Crystal; Space group; Theory; Result
Rb2Sc2NpSe6; C2/m; r²SCAN+rVV10 shifted to the HSE06 gap; "refractive index at 589 nm normal to the ab plane 2.29; refractive index at 589 nm for light polarized at 3° to b 2.64; index of refraction at 3° to the a-axis for a wavelength of 589 nm 2.65"
orthorhombic NiLaB3O7; Cmme; r²SCAN+U shifted to the HSE06 gap; "n (E ∥ a, λ = 589 nm) 1.87; refractive index n along [010] at λ = 589 nm 1.86; refractive index n in the crystallographic c direction at λ = 589 nm 1.89"
triclinic C8H20AlNO; P-1; r²SCAN+rVV10 shifted to the HSE06 gap; "index of refraction at 45° to the a-axis for a wavelength of 589 nm 1.57; refractive index at 589 nm nearly normal to the ac plane 1.58; n at 589 nm along the indicatrix axis 40° from the crystallographic c axis 1.60"
PbZn2(BO3)2; Pccn; r²SCAN shifted to the HSE06 gap; "n (E ∥ a, λ = 589 nm) 1.81; refractive index n along [010] at λ = 589 nm 1.76; refractive index n in the crystallographic c direction at λ = 589 nm 1.80"
triclinic C14H17BrCl2N2S; P-1; r²SCAN+rVV10 shifted to the HSE06 gap; "refractive index at 589 nm for light polarized at 26° to b 1.71; index of refraction at 18° to the a-axis for a wavelength of 589 nm 1.78; n at 589 nm along the indicatrix axis 43° from the crystallographic c axis 1.91"
K3In(AsO4)2; C2/m; r²SCAN shifted to the HSE06 gap; "refractive index n along [010] at λ = 589 nm 1.70; refractive index at 589 nm for light polarized nearly perpendicular to the ab plane 1.70; index of refraction at 3° to the a-axis for a wavelength of 589 nm 1.71"
BaYAgSe3; Cmcm; r²SCAN+rVV10 shifted to the HSE06 gap; "n (E ∥ a, λ = 589 nm) 2.80; refractive index n along [010] at λ = 589 nm 2.72; refractive index n in the crystallographic c direction at λ = 589 nm 2.76"
Cs2MoO2S2; C2/c; r²SCAN+rVV10 shifted to the HSE06 gap; "refractive index n for 589 nm light polarised nearly normal to the b–c plane 1.97; refractive index n along [010] at λ = 589 nm 2.10; n at 589 nm along the indicatrix axis 4° from the crystallographic c axis 2.34"
BiIn2RuO8; Cmmm; r²SCAN shifted to the HSE06 gap; "n (E ∥ a, λ = 589 nm) 3.14; refractive index n along [010] at λ = 589 nm 2.32; refractive index n in the crystallographic c direction at λ = 589 nm 3.34"
monoclinic BaAs2S4; Cc; r²SCAN+rVV10 shifted to the HSE06 gap; "refractive index at 589 nm for light polarized nearly perpendicular to the ab plane 2.49; index of refraction at 7° to the a-axis for a wavelength of 589 nm 2.79; refractive index n along [010] at λ = 589 nm 2.81"
monoclinic RhMnLa2O6; C2/m; r²SCAN+U shifted to the HSE06 gap; "refractive index n for 589 nm light polarised nearly normal to the b–c plane 2.56; refractive index n along [010] at λ = 589 nm 3.23; n at 589 nm along the indicatrix axis 8° from the crystallographic c axis 3.49"
Ag2CuZnCl6; P1; r²SCAN shifted to the HSE06 gap; "index of refraction at 31° to the a-axis for a wavelength of 589 nm 1.53; refractive index at 589 nm for light polarized at 55° to b 1.84; n at 589 nm along the indicatrix axis 40° from the crystallographic c axis 2.39"
triclinic C13H6F5N; P-1; r²SCAN+rVV10 shifted to the HSE06 gap; "refractive index at 589 nm for light polarized at 48° to b 1.48; index of refraction at 34° to the a-axis for a wavelength of 589 nm 1.92; n at 589 nm along the indicatrix axis 19° from the crystallographic c axis 2.53"
SrCa3V4O12; Pm; r²SCAN+U shifted to the HSE06 gap; "refractive index n along [010] at λ = 589 nm 2.48; n at 589 nm along the indicatrix axis 16° from the crystallographic c axis 2.98; index of refraction at 16° to the a-axis for a wavelength of 589 nm 3.09"
monoclinic MnMg2N2; C2/m; r²SCAN shifted to the HSE06 gap; "refractive index n along [010] at λ = 589 nm 1.88; n at 589 nm along the indicatrix axis 31° from the crystallographic c axis 2.32; index of refraction at 54° to the a-axis for a wavelength of 589 nm 3.41"
BaSi2As2; P42mc; r²SCAN+rVV10 shifted to the HSE06 gap; "real part of the refractive index at 589 nm with the electric field perpendicular to c 4.21; refractive index n in the crystallographic c direction at λ = 589 nm 3.70"
monoclinic Hf2MnNa2Te6; C2/m; r²SCAN+rVV10 shifted to the HSE06 gap; "n (E ∥ a, λ = 589 nm) 3.04; refractive index n along [010] at λ = 589 nm 3.31; refractive index at 589 nm normal to the ab plane 3.37"
MgGaRhO4; Imma; r²SCAN shifted to the HSE06 gap; "n (E ∥ a, λ = 589 nm) 2.17; refractive index n along [010] at λ = 589 nm 2.19; refractive index n in the crystallographic c direction at λ = 589 nm 2.15"
monoclinic VOF3; P2_1/c; r²SCAN+rVV10 shifted to the HSE06 gap; "n at 589 nm along the indicatrix axis 34° from the crystallographic c axis 1.68; refractive index n along [010] at λ = 589 nm 1.79; index of refraction at 52° to the a-axis for a wavelength of 589 nm 1.90"
V2WO6; P42/mnm; r²SCAN+U shifted to the HSE06 gap; "real part of the refractive index at 589 nm with the electric field perpendicular to c 2.84; refractive index n in the crystallographic c direction at λ = 589 nm 2.65"
tetragonal Cu2BiRbF8; I422; r²SCAN shifted to the HSE06 gap; "real part of the refractive index at 589 nm with the electric field perpendicular to c 1.59; refractive index n in the crystallographic c direction at λ = 589 nm 1.62"
triclinic C16H13NO4S; P-1; r²SCAN+rVV10 shifted to the HSE06 gap; "refractive index at 589 nm for light polarized at 47° to b 1.70; index of refraction at 17° to the a-axis for a wavelength of 589 nm 1.86; n at 589 nm along the indicatrix axis 31° from the crystallographic c axis 2.17"
Tl2CuCdF6; I4/mmm; r²SCAN shifted to the HSE06 gap; "real part of the refractive index at 589 nm with the electric field perpendicular to c 1.76; refractive index n in the crystallographic c direction at λ = 589 nm 1.72"
monoclinic NiCu2F9; C2; r²SCAN+U shifted to the HSE06 gap; "n at 589 nm along the indicatrix axis 33° from the crystallographic c axis 2.08; refractive index n along [010] at λ = 589 nm 2.09; index of refraction at 33° to the a-axis for a wavelength of 589 nm 2.13"
orthorhombic Ba2Ru3O10H; P2_12_12_1; r²SCAN shifted to the HSE06 gap; "n (E ∥ a, λ = 589 nm) 4.08; refractive index n along [010] at λ = 589 nm 4.05; refractive index n in the crystallographic c direction at λ = 589 nm 2.77"
monoclinic Pb3RbCl7; C2/m; r²SCAN+rVV10 shifted to the HSE06 gap; "n at 589 nm along the indicatrix axis 7° from the crystallographic c axis 2.05; refractive index n for 589 nm light polarised nearly normal to the b–c plane 2.07; refractive index n along [010] at λ = 589 nm 2.15"
tetragonal ZnCu2CaBa2O6; P4/mmm; r²SCAN shifted to the HSE06 gap; "real part of the refractive index at 589 nm with the electric field perpendicular to c 2.91; refractive index n in the crystallographic c direction at λ = 589 nm 2.08"
orthorhombic BaNH; Cmcm; r²SCAN shifted to the HSE06 gap; "n (E ∥ a, λ = 589 nm) 2.15; refractive index n along [010] at λ = 589 nm 2.15; refractive index n in the crystallographic c direction at λ = 589 nm 2.10"
tetragonal Cs3SeO4F; I4/mcm; r²SCAN shifted to the HSE06 gap; "real part of the refractive index at 589 nm with the electric field perpendicular to c 1.63; refractive index n in the crystallographic c direction at λ = 589 nm 1.64"
monoclinic LaCN2Cl; P2_1/m; r²SCAN shifted to the HSE06 gap; "refractive index at 589 nm for light polarized nearly perpendicular to the ab plane 1.94; refractive index n along [010] at λ = 589 nm 1.95; index of refraction at 9° to the a-axis for a wavelength of 589 nm 2.41"
monoclinic MnCd2NaBr8; P2/m; r²SCAN+U+rVV10 shifted to the HSE06 gap; "refractive index n along [010] at λ = 589 nm 1.93; n at 589 nm along the indicatrix axis 39° from the crystallographic c axis 1.95; index of refraction at 41° to the a-axis for a wavelength of 589 nm 2.23"
triclinic Ti6Bi7YO24; P1; r²SCAN shifted to the HSE06 gap+SOC; "refractive index at 589 nm for light polarized at 3° to b 2.44; refractive index at 589 nm for light polarized nearly perpendicular to the ab plane 2.45; index of refraction at 3° to the a-axis for a wavelength of 589 nm 2.50"